Calculated properties

HfO8Si2Sn (No. 119) by SevenNet-l3i5 (machine-learned potential) → bulk modulus 201 GPa